{"compound": "Pca2_1 ZrO2 (111) slab in vacuum (5 cation layers)", "system": "polar axis c, with 1 × (O added as a peroxide) on each face per 46 Å² cell", "method": "r2SCAN+rVV10", "remark": "not checked against measurements; it may have no barrier to the lower form; only metastable", "out-of-plane distance between metal-ion layers 1 and 2, numbered from the positively poled face [Å]": 3.004, "out-of-plane distance between metal-ion layers 2 and 3, numbered from the positively poled face [Å]": 2.984, "out-of-plane distance between metal-ion layers 3 and 4, numbered from the positively poled face [Å]": 2.987, "out-of-plane distance between metal-ion layers 4 and 5, numbered from the positively poled face [Å]": 3.003}
{"compound": "free-standing (101) slab of tetragonal (P42/nmc) HfO2 with 8 cation layers", "system": "indexed on a 3.6 × 3.6 × 5.2 Å cell, bare", "method": "r2SCAN+rVV10", "remark": "not checked against measurements", "mean interplanar spacing of cation planes 1 and 2 over both film surfaces, indexed from each surface inwards [Å]": 2.876, "mean interplanar spacing of cation planes 2 and 3 over both film surfaces, indexed from each surface inwards [Å]": 2.925, "mean interplanar spacing of cation planes 3 and 4 over both film surfaces, indexed from each surface inwards [Å]": 2.928, "mean interplanar spacing of cation planes 4 and 5 over both film surfaces, indexed from each surface inwards [Å]": 2.929}
{"compound": "Pca2_1 Hf0.5Zr0.5O2 (101) slab in vacuum (12 cation layers)", "system": "polar axis c, Hf and Zr in alternate planes, with 1 × (F⁻ added on the positive face and O replaced by F on the negative face) per 37 Å² cell", "method": "r2SCAN+rVV10", "remark": "not checked against measurements", "out-of-plane distance between metal-ion layers 1 and 2, numbered from the positively poled face [Å]": 1.666, "out-of-plane distance between metal-ion layers 2 and 3, numbered from the positively poled face [Å]": 1.827, "out-of-plane distance between metal-ion layers 3 and 4, numbered from the positively poled face [Å]": 1.826, "out-of-plane distance between metal-ion layers 4 and 5, numbered from the positively poled face [Å]": 1.813, "out-of-plane distance between metal-ion layers 5 and 6, numbered from the positively poled face [Å]": 1.809, "out-of-plane distance between metal-ion layers 6 and 7, numbered from the positively poled face [Å]": 1.818}